Calculated properties

* Si₂C₃H₆Cl₄ (P1̄, no. 2): r2SCAN+rVV10 formation energy per atom -0.65 eV atom⁻¹
* SnAlPt₄Sc₂ (Amm2, no. 38): r2SCAN meta-GGA formation energy per atom -1.08 eV atom⁻¹
* RuLa₃Sb (Pnma, no. 62): r2SCAN+rVV10 formation energy per atom -0.82 eV atom⁻¹
* Au₂Pd₂Zr (C2/m, no. 12): r2SCAN meta-GGA formation energy per atom -0.62 eV atom⁻¹